Simulation summary

According to B2GP-PLYP-D3(BJ)//ωB97X-D3(BJ), dissociative ionization of gas-phase SiHFCl by electron impact to give SiHF⁺ + Cl + 2e⁻ (remark: not checked against measurements) has a thermochemical threshold energy at 0 K of 12.72 eV. According to r2SCAN-D4//ωB97X-D3(BJ), the gas-phase dissociative ionization e⁻ + TeH(OEt) → TeH + OEt⁺ (rearranged) + 2 e⁻ (remark: not checked against measurements) has a thermochemical threshold energy at 0 K of 8.26 eV.